Computed values

Task: estimate the LDA result for Ti$_8$GaC$_4$ (I4/m).
Answer: electronic density of states near the Fermi level (within about 0.4 eV) 0.629 states/eV per atom

Task: estimate the r²SCAN+rVV10 result for FeNiGa2 (P4/mmm).
Answer: electronic density of states near the Fermi level (within about 0.4 eV) 0.456 states/eV per atom

Q: What does OFR2 give for a neutral Cu interstitial in CaMg2Cu2 (I4/mmm) (25-atom cell)?
A: The electronic density of states near the Fermi level (within about 0.4 eV) is 0.463 states/eV per atom.

Task: estimate the PBEsol result for a B-on-C substitution (BC) (next to 2 Nb and 4 Zr) in Zr$_3$NbC$_4$ (Cmmm) (dopant: B, 6.25%).
Answer: electronic density of states near the Fermi level (within about 0.4 eV) 0.241 states/eV per atom

Task: estimate the HSE12 result for an Al-on-Ge substitution (AlGe) (site 3 of 7) in Sn$_3$Ge$_7$Si$_2$ (Cm) (1 of 21 replaced).
Answer: electronic density of states near the Fermi level (within about 0.4 eV) 0.105 states/eV per atom

Q: What does HSE06 give for a Ba-on-Ca substitution (BaCa) in Ca$_2$Ni$_4$InSb$_3$ (C222) (1 of 6 replaced)?
A: The electronic density of states near the Fermi level (within about 0.4 eV) is 0.396 states/eV per atom.

Task: estimate the r²SCAN+SOC result for Nb$_5$Si$_2$P (Fmmm).
Answer: electronic density of states near the Fermi level (within about 0.4 eV) 0.487 states/eV per atom

Task: estimate the PBEsol result for V$_4$W$_3$ (I4/mmm).
Answer: electronic density of states near the Fermi level (within about 0.4 eV) 1.004 states/eV per atom

Task: estimate the r²SCAN+rVV10 result for Mo$_2$Ir$_3$Co$_3$ (P$\bar{6}$m2).
Answer: electronic density of states near the Fermi level (within about 0.4 eV) 0.608 states/eV per atom, spin polarization near the Fermi level -9.58 % and maximum atom-resolved spin moment 1.478 μ_B

Task: estimate the WC result for a Ca-on-Sr substitution (CaSr) (site 2 of 2) in Sr$_2$ZnAl$_3$ (Cm) (1 of 8 replaced).
Answer: electronic density of states near the Fermi level (within about 0.4 eV) 0.445 states/eV per atom

Q: What does r2SCAN give for Pt substituting for Ag in AgCu6 (R-3) (1 in 4)?
A: The electronic density of states near the Fermi level (within about 0.4 eV) is 0.302 states/eV per atom.

Q: What does TM give for a neutral In-on-Pd antisite in CaPd2In7 (I4/mmm) (30-atom cell)?
A: The electronic density of states near the Fermi level (within about 0.4 eV) is 0.357 states/eV per atom.